First-principles data

SnSiO4 in P-421m, (100) surface, 9.1 Å film / HSE06@PBE / EA: 5.2 eV